At the r2SCAN level, an O atom (bonded to 1 In and 3 Zn; 3.87 Å from the defect) at an O vacancy holding two H (charge +2; as one H on metal and a hydroxyl; the missing O was bonded to 3 Ga; nearest metals Ga at 1.6 Å, Ga at 2.1 Å, Ga at 2.7 Å, Ga at 2.9 Å and In at 3.4 Å) in amorphous InGaZnO4 generated with a cooling rate of 3 K/ps (remark: not checked against measurements; a learned potential made the glass; includes a lasting rearrangement of the glass; without the cell's charged background, about 0.2 eV higher per unit of positive charge; with the core hole its sign may differ) shows an initial-state O 1s core-level binding energy shift relative to the O average in the defect-free film of 0.18 eV and an O 1s binding energy shift in the initial-state approximation, relative to the same atom without the defect of -0.08 eV.